Computed values

With r²SCAN+rVV10, we obtain for a neutral Co-on-Zn antisite in Sc4CoZnGa2 (R-3m) (32-atom cell, from the pure elements) an E$_{f}$ of 0.2 eV. Calculations on a neutral Te antisite on the Pb site (Te$_{\mathrm{Pb}}$) (next to 1 Se and 5 Te) in Pb$_{4}$Cd$_{3}$SeTe$_{6}$ (#2) (28-atom cell, from the pure elements) with r2SCAN yield an E$_{f}$ of 1.5 eV. Calculations on a neutral N interstitial in ZrTi3Ge2 (I4mm) (30-atom cell, from the pure elements) with PET-OMat-S (machine-learned potential) yield an E$_{f}$ of -0.8 eV. Calculations on a neutral Mo vacancy (V$_{\mathrm{Mo}}$) (site 3 of 4) in NbMo$_{15}$ (#221) (32-atom cell, Mo-rich) with PET-OMat-S (machine-learned potential) yield an E$_{f}$ of 3.2 eV. Calculations on a neutral Zr-on-Bi antisite in Bi2AlZr3Hf3 (P-62m) (27-atom cell, from the pure elements) with LAK (remark: doubtful: it includes the strain energy of another functional's geometry) yield an E$_{f}$ of 3.0 eV. Calculations on a neutral Zr vacancy (V$_{\mathrm{Zr}}$) (site 1 of 2) in Zr$_{4}$AsN$_{2}$S (#187) (32-atom cell, from the pure elements) with BEEF-vdW (remark: doubtful: it includes the strain energy of another functional's geometry) yield an E$_{f}$ of 1.7 eV. Calculations on a neutral Se antisite on the Mo site (Se$_{\mathrm{Mo}}$) (site 1 of 3) in Mo$_{3}$SnS$_{6}$Se$_{2}$ (#156) (36-atom cell, from the pure elements) with SG4 (remark: doubtful: it includes the strain energy of another functional's geometry) yield an E$_{f}$ of 4.7 eV. Calculations on a neutral V vacancy (next to 3 Cr, 7 Mn and 4 V) in V4Cr2Mn3 (P-3m1) (36-atom cell, from the pure elements) with HSE06 (remark: doubtful: it includes the strain energy of another functional's geometry) yield an E$_{f}$ of 4.3 eV. With MACE-MPA-0 (machine-learned potential), we obtain for a neutral Bi vacancy (V$_{\mathrm{Bi}}$) in Ti$_{2}$MoBi (#123) (32-atom cell, from the pure elements) an E$_{f}$ of 0.8 eV. With r2SCAN, we obtain for a neutral Ti vacancy (V$_{\mathrm{Ti}}$) (site 2 of 3) in Ti$_{3}$Ta$_{2}$Al$_{2}$C$_{3}$ (#160) (40-atom cell, from the pure elements) an E$_{f}$ of 4.9 eV. Calculations on a neutral Ag antisite on the Au site (Ag$_{\mathrm{Au}}$) in Pd$_{6}$AuAg (#123) (32-atom cell, from the pure elements) with PBEsol yield an E$_{f}$ of 0.1 eV. With OFR2, we obtain for a neutral N vacancy (V$_{\mathrm{N}}$) in Nb$_{3}$N$_{2}$ (#167) (40-atom cell, Nb-rich) (remark: doubtful: it includes the strain energy of another functional's geometry) an E$_{f}$ of -0.1 eV. Calculations on neutral H in an interstitial position (H$_{\mathrm{i}}$) in La$_{2}$Rh$_{3}$Al (#166) (24-atom cell, from the pure elements) with rev-vdW-DF2 (remark: doubtful: it includes the strain energy of another functional's geometry) yield an E$_{f}$ of 0.0 eV. With PBEsol, we obtain for neutral Cu in an interstitial position (Cu$_{\mathrm{i}}$) in Mg$_{2}$STe (#160) (64-atom cell, from the pure elements) an E$_{f}$ of 1.9 eV. Calculations on the neutral Zr vacancy (site 2 of 2) in InZr4SiC2 (P-6m2) (32-atom cell, from the pure elements) with optPBE-vdW (remark: doubtful: it includes the strain energy of another functional's geometry) yield an E$_{f}$ of 4.7 eV. With AM05, we obtain for a neutral H interstitial in CaPtPb2O6 (Cmmm) (30-atom cell, from the pure elements) (remark: doubtful: it includes the strain energy of another functional's geometry) an E$_{f}$ of -0.5 eV. Calculations on a neutral As antisite on the B site (As$_{\mathrm{B}}$) (site 3 of 4) in B$_{3}$P$_{2}$As (#25) (24-atom cell, from the pure elements) with MS0 (remark: doubtful) yield an E$_{f}$ of 4.6 eV. Calculations on neutral C in an interstitial position (C$_{\mathrm{i}}$) in Fe$_{3}$Co$_{2}$Ni$_{7}$ (#38) (24-atom cell, from the pure elements) with HSE06 (remark: doubtful: it includes the strain energy of another functional's geometry) yield an E$_{f}$ of 2.0 eV. With optPBE-vdW, we obtain for a neutral O vacancy (V$_{\mathrm{O}}$) (next to 1 Cu) in Ba$_{2}$CuO$_{4}$ (#139) (35-atom cell, from the pure elements) (remark: doubtful: it includes the strain energy of another functional's geometry) an E$_{f}$ of 0.9 eV. Calculations on a neutral Se vacancy (V$_{\mathrm{Se}}$) (site 2 of 3) in Cd$_{4}$HgS$_{2}$Se$_{3}$ (#1) (30-atom cell, from the pure elements) with LDA (remark: doubtful: it includes the strain energy of another functional's geometry) yield an E$_{f}$ of 2.6 eV. With MS0, we obtain for a neutral Te vacancy (V$_{\mathrm{Te}}$) (site 1 of 2) in Hf$_{5}$S$_{6}$Se$_{2}$Te$_{2}$ (#8) (30-atom cell, from the pure elements) (remark: doubtful: it includes the strain energy of another functional's geometry) an E$_{f}$ of 2.5 eV. With r2SCAN, we obtain for a neutral Zr antisite on the Mg site (Zr$_{\mathrm{Mg}}$) in MgZrPdZn (#216) (32-atom cell, from the pure elements) an E$_{f}$ of 0.6 eV. Calculations on a neutral Ba vacancy (V$_{\mathrm{Ba}}$) in BaTeSe$_{2}$ (#15) (32-atom cell, from the pure elements) with PBEsol yield an E$_{f}$ of 5.3 eV. With HSE06, we obtain for a neutral Sb antisite on the Pd site (Sb$_{\mathrm{Pd}}$) in PdCu$_{4}$Sb (#216) (24-atom cell, from the pure elements) (remark: doubtful: it includes the strain energy of another functional's geometry) an E$_{f}$ of 0.9 eV.